triclinic MoReSn2S8 (P1), Ge-for-Sn substitution (site 1 of 2), 1 in 6 by rVV10 => ΔE_sub 0.38 eV
monoclinic TiPd2Au4 (C2/m), Sc-for-Ti substitution, 1 in 4 by optB88-vdW (remark: doubtful: it includes the strain energy of another functional's geometry) => ΔE_sub -1.17 eV